When aqueous-phase scission of the gallium–oxygen bond in GaCl2(H2O)-OGa(OH)2(H2O) (a molecular model for Ga2O3) by HCl (pathway with the new ligand coordinating to the metal first, 3 additional explicit waters, preformed etchant complex at 1 mol/L) is calculated with LC-ωPBE-D3(BJ)/SMD//B3LYP-D4 (remark: this method missed its lab check; includes the metal's uptake of water; the metal may hold too few waters; forms with a further bridge, which can be much lower, were left out), the ΔG of the reactant complex vs. separated reactants (25 °C) is -28.5 kJ/mol, the ΔG of TS1 for Ga-Cl bond formation at 25 °C with respect to the separate reactants is 4.0 kJ/mol, the ΔG of the intermediate vs. separated reactants (bond intact, new ligand other than H2O on the metal, 25 °C) is -35.7 kJ/mol, the Gibbs energy of the Ga–O cleavage transition state (TS2) at 25 °C measured from the reactants at infinite separation is 3.1 kJ/mol and the Gibbs energy ΔG of the post-reactive complex relative to the reactants at infinite separation (25 °C) is -23.6 kJ/mol.
We ran ωB97M-V/SMD//B3LYP-D4 on the breaking of the Ge-Si bond in a cluster model of SiGe, Ge(SiH3)(OH)2-SiH3, on reaction with HF2⁻ in the aqueous phase (with 6 extra explicit water molecules and 1 M etchant, via an associative route) (remark: this method missed its lab check) and found that its ΔG of the reactant complex vs. separated reactants (25 °C) is 18.1 kJ/mol, its relative Gibbs energy of intermediate 1 (adduct, 25 °C, separated reactants = 0) is 37.5 kJ/mol, its Gibbs energy of the Ge–Si cleavage transition state (TS2) at 25 °C measured from the reactants at infinite separation is 140.1 kJ/mol, its Gibbs free energy change at 25 °C from the separated reactants to the second intermediate, with the bond broken and a new group bonded to the central atom is 134.1 kJ/mol, its free energy of the third transition state (2 hydrogen transfers) relative to the isolated reactants at 25 °C is 136.6 kJ/mol and its Gibbs energy ΔG of the post-reactive complex relative to the reactants at infinite separation (25 °C) is -9.6 kJ/mol.
When the aqueous cleavage of the W-O bond of WO2(OH)-OWO2OH (a cluster model of WO3) by H3PO4 (4 further explicit waters, etchant at 1 mol/L, a path on which the metal first binds the new group) is calculated with ωB97M-V/SMD//B3LYP-D4 (remark: this method missed its lab check; includes the metal's uptake of water; the metal may hold too few waters; forms with a further bridge, which can be much lower, were left out), the ΔG of the reactant complex vs. separated reactants (25 °C) is -55.1 kJ/mol, the relative free energy ΔG of IM1 at 25 °C (bond still intact, new ligand other than water at the metal centre, separated reactants taken as zero) is -18.1 kJ/mol, the Gibbs free energy change from the isolated reactants to the second transition state (hydrogen transfer) at 25 °C is -3.3 kJ/mol, the Gibbs energy of the 2nd intermediate with respect to the infinitely separated reactants at 25 °C (bond retained, new group other than water coordinated to the metal) is -47.9 kJ/mol, the free energy of the H-transfer transition state TS3 relative to the isolated reactants at 25 °C is -15.6 kJ/mol and the free energy of intermediate 3 with respect to the isolated reactants at 25 °C (bond not yet cleaved, metal bearing a new group other than water) is -43.1 kJ/mol.
We ran LC-ωPBE-D3(BJ)/SMD//B3LYP-D4 on aqueous-phase scission of the gallium–oxygen bond in GaCl2(H2O)-OGa(OH)2(H2O) (a molecular model for Ga2O3) by HF (3 additional explicit waters, etchant concentration 1 mol/L, via initial coordination of the entering group to the metal) (remark: this method missed its lab check; includes the metal's uptake of water; the metal may hold too few waters; forms with a further bridge, which can be much lower, were left out) and found that its ΔG of the reactant complex vs. separated reactants (25 °C) is 0.3 kJ/mol, its ΔG of TS1 for Ga-F bond formation at 25 °C with respect to the separate reactants is 20.0 kJ/mol, its ΔG of the intermediate vs. separated reactants (bond intact, new ligand other than H2O on the metal, 25 °C) is -17.8 kJ/mol, its Gibbs energy of the Ga–O cleavage transition state (TS2) at 25 °C measured from the reactants at infinite separation is 14.6 kJ/mol and its Gibbs energy ΔG of the post-reactive complex relative to the reactants at infinite separation (25 °C) is -4.3 kJ/mol.
We ran r²SCAN-D4/SMD//B3LYP-D4 on aqueous-phase scission of the indium–nitrogen bond in In(OH)2(H2O)-NHIn(OH)2(H2O) (a molecular model for InN) by HCl (pathway with the new ligand coordinating to the metal first, 3 additional explicit waters, preformed etchant complex at 1 mol/L) (remark: this method missed its lab check; includes the metal's uptake of water; the metal may hold too few waters; forms with a further bridge, which can be much lower, were left out) and found that its ΔG of the reactant complex vs. separated reactants (25 °C) is -95.0 kJ/mol, its ΔG of TS1 for In-Cl bond formation at 25 °C with respect to the separate reactants is -74.7 kJ/mol, its ΔG of the intermediate vs. separated reactants (bond intact, new ligand other than H2O on the metal, 25 °C) is -113.4 kJ/mol, its Gibbs free energy of TS2 (In–N bond cleavage with H transfer) relative to the separated reactants at 25 °C is -58.6 kJ/mol and its Gibbs energy ΔG of the post-reactive complex relative to the reactants at infinite separation (25 °C) is -131.4 kJ/mol.
When the aqueous cleavage of the Si-O bond of Si(CH3)2-O in the ring Si(CH3)2O(SiH2O) (a cluster model of a low-k organosilicate) by water (pure water, 3 explicit water molecules added, via the associative pathway) is calculated with PBE0-D3(BJ)/SMD//B3LYP-D4 (remark: this method missed its lab check), the ΔG of the reactant complex vs. separated reactants (25 °C) is 21.5 kJ/mol, the ΔG of TS1 for Si-O bond formation at 25 °C with respect to the separate reactants is 33.7 kJ/mol, the ΔG(separated reactants → intermediate adduct) at 25 °C is 29.6 kJ/mol, the Gibbs energy of the Si–O cleavage transition state (TS2) at 25 °C measured from the reactants at infinite separation is 53.3 kJ/mol and the Gibbs energy ΔG of the post-reactive complex relative to the reactants at infinite separation (25 °C) is -81.8 kJ/mol.
When aqueous H2SO5 oxidation of Si(OH)2F-CH2SiH3 at its Si-C bond (cluster model of SiC or SiCO) (3 additional explicit water molecules, 1 M preassociated etchant, stepwise oxidation) is calculated with LC-ωPBE-D3(BJ)/SMD//B3LYP-D4 (remark: this method missed its lab check), the ΔG of the reactant complex vs. separated reactants (25 °C) is 20.6 kJ/mol, the ΔG at 25 °C from the separated reactants to the first transition state (Si–O bond formation with hydrogen transfer) is 68.8 kJ/mol, the ΔG(separated reactants → intermediate adduct) at 25 °C is 63.9 kJ/mol, the Gibbs energy of the second transition state relative to the separated reactants (C-O forms, Si-C breaks, O-O breaks and 2 H transfers, 25 °C) is 158.1 kJ/mol and the Gibbs energy ΔG of the post-reactive complex relative to the reactants at infinite separation (25 °C) is -299.3 kJ/mol.
When water attack on the Si-O bond of the PSG model cluster Si(OH)3-OPO(OH)2, aided by NH3, in aqueous solution, cleaving that bond (with 3 extra explicit water molecules and 1 M etchant, via an associative route) is calculated with r²SCAN-D4/SMD//B3LYP-D4 (remark: this method missed its lab check), the ΔG of the reactant complex vs. separated reactants (25 °C) is -73.3 kJ/mol, the ΔG at 25 °C from the separated reactants to the first transition state (Si–O bond formation with hydrogen transfer) is -25.5 kJ/mol, the ΔG(separated reactants → intermediate adduct) at 25 °C is -25.6 kJ/mol and the Gibbs energy ΔG of the post-reactive complex relative to the reactants at infinite separation (25 °C) is -69.8 kJ/mol.
When Si-H scission by F⁻ (aq., Si(SiH3)3-H cluster for Si) (no extra explicit H2O, [etchant] = 1 M, associative mechanism) is calculated with r²SCAN-D4/SMD//B3LYP-D4 (remark: this method missed its lab check; with so few waters the separated reactants lie too high, so the etchant seems too reactive), the ΔG of the reactant complex vs. separated reactants (25 °C) is -5.1 kJ/mol, the ΔG(separated reactants → intermediate adduct) at 25 °C is -30.1 kJ/mol and the Gibbs energy ΔG of the post-reactive complex relative to the reactants at infinite separation (25 °C) is 68.9 kJ/mol.
We ran LC-ωPBE-D3(BJ)/SMD//B3LYP-D4 on the aqueous cleavage of the Sn-O bond of Sn(CH3)(OH)2-OSn(OH)2CH3 (a cluster model of a tin-oxo resist) by water (helped by NH3) (microsolvated by 3 additional H2O, c(etchant) = 1 mol/L, bond hydrolysis) (remark: this method missed its lab check; includes the metal's uptake of water; the metal may hold too few waters; forms with a further bridge, which can be much lower, were left out) and found that its ΔG of the reactant complex vs. separated reactants (25 °C) is -34.8 kJ/mol, its free energy change from the separate reactants to the Sn-O bond-breaking transition state at 25 °C is 1.8 kJ/mol and its Gibbs energy ΔG of the post-reactive complex relative to the reactants at infinite separation (25 °C) is -19.3 kJ/mol.
When aqueous-phase scission of the gallium–phosphorus bond in Ga(OH)2(H2O)-PH2 (a molecular model for GaP) by H3PO4 (6 additional explicit waters, etchant concentration 1 mol/L, via initial coordination of the entering group to the metal) is calculated with ωB97M-V/SMD//B3LYP-D4 (remark: this method missed its lab check; includes the metal's uptake of water; the metal may hold too few waters), the ΔG of the reactant complex vs. separated reactants (25 °C) is -21.6 kJ/mol, the ΔG of TS1 for Ga-O bond formation at 25 °C with respect to the separate reactants is 3.5 kJ/mol, the relative free energy ΔG of IM1 at 25 °C (bond still intact, new ligand other than water at the metal centre, separated reactants taken as zero) is -38.1 kJ/mol, the Gibbs free energy change from the isolated reactants to the second transition state (hydrogen transfer) at 25 °C is 30.9 kJ/mol, the Gibbs energy of the 2nd intermediate with respect to the infinitely separated reactants at 25 °C (bond retained, new group other than water coordinated to the metal) is -23.8 kJ/mol and the Gibbs energy ΔG of the post-reactive complex relative to the reactants at infinite separation (25 °C) is -43.9 kJ/mol.
When the aqueous cleavage of the Ga-O bond of Ga(OH)2(H2O)-OIn(OH)2(H2O) (a cluster model of an oxide of In, Ga, Zn or Sn, such as IGZO or ITO) by oxalic acid (3 additional explicit waters, etchant concentration 1 mol/L, via initial coordination of the entering group to the metal) is calculated with ωB97M-V/SMD//B3LYP-D4 (remark: this method missed its lab check; includes the metal's uptake of water; the metal may hold too few waters; forms with a further bridge, which can be much lower, were left out), the ΔG of the reactant complex vs. separated reactants (25 °C) is -42.9 kJ/mol, the ΔG of TS1 for Ga-O bond formation at 25 °C with respect to the separate reactants is -36.4 kJ/mol, the ΔG of the intermediate vs. separated reactants (bond intact, new ligand other than H2O on the metal, 25 °C) is -75.0 kJ/mol, the Gibbs energy of the Ga–O cleavage transition state (TS2) at 25 °C measured from the reactants at infinite separation is -20.5 kJ/mol and the Gibbs energy ΔG of the post-reactive complex relative to the reactants at infinite separation (25 °C) is -39.6 kJ/mol.
When the NH3-assisted Ge-Si hydrolysis step in aqueous etching of SiGe (modeled by the Ge(OH)3-SiH3 cluster) (with 3 extra explicit water molecules and 1 M etchant, via an associative route) is calculated with LC-ωPBE-D3(BJ)/SMD//B3LYP-D4 (remark: this method missed its lab check), the ΔG of the reactant complex vs. separated reactants (25 °C) is 23.2 kJ/mol, the ΔG at 25 °C from the separated reactants to the first transition state (Ge–O bond formation with hydrogen transfer) is 42.2 kJ/mol, the relative Gibbs energy of intermediate 1 (adduct, 25 °C, separated reactants = 0) is 41.2 kJ/mol, the Gibbs energy of the Ge–Si cleavage transition state (TS2) at 25 °C measured from the reactants at infinite separation is 129.4 kJ/mol, the Gibbs free energy change at 25 °C from the separated reactants to the second intermediate, with the bond broken and a new group bonded to the central atom is 122.7 kJ/mol and the free energy of the H-transfer transition state TS3 relative to the isolated reactants at 25 °C is 124.8 kJ/mol.
When water-induced In–As bond scission in aqueous In(OH)2(H2O)-AsH2 (a molecular model of InAs) (hydrolysis, 1 extra explicit water, pure water) is calculated with LC-ωPBE-D3(BJ)/SMD//B3LYP-D4 (remark: this method missed its lab check; includes the metal's uptake of water; the metal may hold too few waters), the ΔG of the reactant complex vs. separated reactants (25 °C) is 2.2 kJ/mol, the ΔG‡(TS1) vs. separated reactants, 3 H transfers, 25 °C is 87.2 kJ/mol, the ΔG(intermediate) vs. separated reactants (bond intact, no new ligand on the metal except H2O, 25 °C) is 40.9 kJ/mol and the Gibbs energy of the In–As cleavage transition state (TS2) at 25 °C measured from the reactants at infinite separation is 55.6 kJ/mol.
We ran ωB97M-V/SMD//B3LYP-D4 on Si–Si bond scission in SiH3-SiH3 (Si cluster model) by aqueous OH⁻ (with 6 extra explicit water molecules and 1 M etchant, via an associative route) (remark: this method missed its lab check) and found that its ΔG of the reactant complex vs. separated reactants (25 °C) is 26.5 kJ/mol, its ΔG at 25 °C from the separated reactants to the first transition state (Si–O bond formation with hydrogen transfer) is 48.1 kJ/mol, its relative Gibbs energy of intermediate 1 (adduct, 25 °C, separated reactants = 0) is 40.3 kJ/mol, its ΔG_TS2 (Si-Si breaking, T = 25 °C, relative to the free reactants) is 41.3 kJ/mol, its Gibbs free energy change at 25 °C from the separated reactants to the second intermediate, with the bond broken and a new group bonded to the central atom is 24.8 kJ/mol and its free energy of the H-transfer transition state TS3 relative to the isolated reactants at 25 °C is 26.1 kJ/mol.
When the aqueous cleavage of the Si-C bond of Si(OH)2F-CH2SiH3 (a cluster model of SiC or SiCO) by water (helped by NH3) (3 further explicit waters, etchant at 1 mol/L, associative path) is calculated with PBE0-D3(BJ)/SMD//B3LYP-D4 (remark: this method missed its lab check), the ΔG of the reactant complex vs. separated reactants (25 °C) is 6.3 kJ/mol, the ΔG at 25 °C from the separated reactants to the first transition state (Si–O bond formation with hydrogen transfer) is 46.6 kJ/mol, the ΔG(separated reactants → intermediate adduct) at 25 °C is 28.7 kJ/mol, the relative free energy of TS2 at 25 °C (Si-C cleavage and H transfer, separated reactants taken as zero) is 121.4 kJ/mol and the Gibbs energy ΔG of the post-reactive complex relative to the reactants at infinite separation (25 °C) is -70.0 kJ/mol.